First-principles data

NaLi₂TiBr₆ in P1 was studied in r²SCAN+U+rVV10, where its nearest neighbours (Ti–Br) equals 2.59 Å, its nearest neighbours (Li–Br) equals 2.63 Å and its nearest neighbours (Na–Br) equals 2.83 Å.

Within r2SCAN, BaAg₄Al₄ in P4₂/nmc is found to have a nearest neighbours (Ag–Al) of 2.63 Å and a nearest neighbours (Ba–Ag) of 3.35 Å.

Within r²SCAN+rVV10, CsK₂HgCl₅ in Immm is found to have a nearest neighbours (Hg–Cl) of 2.56 Å, a nearest neighbours (K–Cl) of 3.04 Å and a nearest neighbours (Cs–Cl) of 3.72 Å.

PbSn₃S₆ in P2₁/m was studied in r²SCAN+rVV10, where its nearest neighbours (Sn–S) equals 2.53 Å and its nearest neighbours (Pb–S) equals 2.73 Å.